HSE06//r²SCAN+rVV10 gives initially bare Si(111), with adatoms and rest atoms (2×2), after adsorbing 2.6 Br per nm² (1.53 nm² cell) (remark: r2SCAN+rVV10 missed its lab check on level shifts) a shift of the vacuum level from the unmodified surface (against the potential deep in the slab) of 0.36 eV.
RPBE//r²SCAN+rVV10 gives a restructured, hydroxylated tetragonal-phase SrTiO3(001) slab, SrO-terminated, with OH bridging pairs of Sr and lattice OH, 3.3 OH per square nanometre swapped for F (1.21 nm² surface cell) a shift of the vacuum level from the unmodified surface (against the potential deep in the slab) of 1.11 eV.